adsorption system of Co(CO)<sub>3</sub>(NO) on hydroxylated HfO<sub>2</sub>(-111) (monoclinic phase), 2.3 terminal and 2.3 bridging OH nm^-2 (molecular adsorbate, areal density 0.76 nm⁻²) was studied in HSE06-D3//r²SCAN+rVV10 (remark: not checked against measurements; a bond of the surface opens), where its adsorption energy (negative if bound) equals -0.97 eV.
PtF<sub>4</sub>/PtSi(011), Si-terminated, axes b < a < c was studied in optB88-vdW//rev-vdW-DF2 (remark: the same calculation in rev-vdW-DF2 missed its lab check), where its adsorption energy (negative if bound) equals -5.65 eV and its formation energy (against Pt(s), HF(g) and H2(g)) equals -0.12 eV.
SiCl4 adsorbed on Si(111), with one Cl on each top Si atom (coverage 0.87 per nm², intact) was studied in ωB97M-V//r²SCAN+rVV10 (remark: not checked against measurements), where its adsorption energy (negative if bound) equals -0.35 eV.
Within r²SCAN+rVV10//rev-vdW-DF2, atomic F adsorbed on Mo(321) precovered with 16.2 Si per nm² (1.11 nm² cell) (remark: the same calculation in rev-vdW-DF2 missed its lab check on clean surfaces; the surface itself rearranges) is found to have an adsorption energy (negative if bound) of -5.06 eV and a change in adsorption energy from the clean surface (positive if weaker) of 0.74 eV.
TiI4 adsorbed on α-cristobalite SiO2(101) with 2.4 –OSi(CH3)3 and 2.4 –OH per nm² (molecular adsorption, coverage 0.61 nm⁻²) was studied in HSE06-D3//r²SCAN+rVV10 (remark: not checked against measurements; distant slab atoms move, so it may depend on the cell's size; one of several forms of this termination), where its adsorption energy (negative if bound) equals -0.82 eV.
Within RPBE//rev-vdW-DF2, Ru(tmm)(CO)3 adsorbed on Ru(0001) (tmm: trimethylenemethane) (remark: the same calculation in rev-vdW-DF2 missed its lab check; some starts fell apart, so it may be short-lived) is found to have an adsorption energy (negative if bound) of -1.07 eV and a formation energy (against Ru(s), CH4(g), H2O(g) and H2(g)) of 9.73 eV.
SiMe2(NMe2)2 adsorbed on TiN(111), with a full layer of NH in the places of the next N (molecular adsorbate, areal density 1.08 nm⁻²) was studied in vdW-DF2 (remark: not checked against measurements; an idealized termination), where its adsorption energy (negative if bound) equals -0.59 eV.
B2H6 adsorbed on 4H-SiC(0001), with one OH on each top Si atom (coverage 1.02 per nm², intact) was studied in rev-vdW-DF2//r²SCAN+rVV10 (remark: not checked against measurements; an idealized termination), where its adsorption energy (negative if bound) equals -0.24 eV.